Simulation summary

formula  space group  functional  remark  energy relative to the P63mc structure [meV/atom]
SnS2  Fd-3m, no. 227  r2SCAN+rVV10  -  2.05
zinc-blende SiC  -  DFT-PBE  -  0.64
MoN  P6_3/mmc, no. 194  PW91  doubtful: it includes the strain energy of another functional's geometry  12.95